First-principles data

When the gas-phase ligand exchange RhCp(CO)2 + AlCl3 → RhCl(CO)2 + AlCpCl2 is calculated with PW6B95-D3(BJ)//ωB97X-D3(BJ) (remark: not checked against measurements), the enthalpy of reaction at 298 K is 140.6 kJ/mol.

We ran ωB97M-V//PBE0-D3(BJ) on the gas-phase reaction NiF2 → NiF + F (remark: the program warned about an electronic state) and found that its reaction enthalpy at 298 K is 484.6 kJ/mol.

We ran r2SCAN-D4//ωB97X-D3(BJ) (ωB97X-V for some structures) on the gas-phase oxidative addition Ru(cymene) + HI → RuH(cymene)I (cymene: p-cymene) (remark: the same calculation in ωB97M-V missed its lab check on transition metals' reaction enthalpies) and found that its enthalpy of reaction at 298 K is -303.4 kJ/mol.

When the gas-phase reaction GaH2(NEt2) → GaH + HNEt2 is calculated with r2SCAN-D4//PBE0-D3(BJ) (remark: not checked against measurements), the reaction enthalpy at 298 K is 128.1 kJ/mol.